Simulation summary

hexagonal LiIO$_3$ by MACE-MPA-0 (machine-learned potential) -> formation energy -1.17 eV/atom [experimental value: formation enthalpy -120.31 kcal/mol, or -1.0434 eV/atom (298 K)]
TlI (space group Fm-3m), (001) surface, 7.1 Å film by DFT (PBE) -> ionization potential 5.38 eV [experimental value: TlI (Cmcm): ionisation energy 5.6 eV (photoelectric emission)]
BiSc$_2$N$_3$ (010) (space group No. 71), film 4.8 angstroms in thickness by DFT (PBE) -> ionization potential 3.58 eV
huntite-type YFe$_3$B$_4$O$_{12}$ (space group No. 155) by DFT (PBE) (remark: not the ground state) -> lattice constant a 9.640 Å, lattice constant c 7.648 Å
rhombohedral perovskite KNbO$_3$, neutral vacancy on the K sublattice (V$_\text{K}$), 35-atom simulation cell by DFT (PBE) -> net spin moment of the cell 0.988 μB, largest spin moment on one atom 0.052 μB
Ga2Te5 (space group I4/m), (100) surface, 11.8 Å film by DFT (PBEsol) -> electron affinity 4.37 eV
CdZn$_5$Te$_6$ (space group No. 1), neutral vacancy on the Te sublattice (V$_\text{Te}$) (site 5 of 6), 24-atom simulation cell by PBEsol+D3(BJ)+U -> calculated widest gap near the Fermi level 1.143 eV, calculated gap between filled and empty levels 1.143 eV
ZrCuSiAs (space group No. 129), substitutional Hf on the Zr site (Hf$_\text{Zr}$), 1 out of 8 by DFT (PBE) -> lattice constant a 3.672 Å, lattice constant c 9.681 Å, mean distance from the doped site to its 8 nearest neighbours 2.786 Å, change in volume per atom -0.118 %
TiSi2-type TiGe$_2$ (100), film 6.2 angstroms in thickness by DFT (PBEsol) -> mean distance to the nearest neighbour 2.543 Å, distance between the film's outermost nuclei 5.058 Å, shortest distance between two atoms 2.506 Å
IrPtSi$_2$ (100) (space group No. 31), film 7.1 angstroms in thickness by DFT (PBEsol) -> density of states within about 0.4 eV of the Fermi level 0.458 states/eV per atom
Mo (space group Im-3m), (111) surface, 6.4 Å film by revPBE -> calculated band gap 0.00 eV [experimental value: bulk Mo (Im-3m): band gap 0 eV (a metal, no gap)]
Sc$_2$AlN$_3$ (space group No. 71), neutral Al-on-Sc antisite defect (Al$_\text{Sc}$), 30-atom supercell, referenced to the pure elements by PET-OMat-S (machine-learned potential) -> formation energy 1.66 eV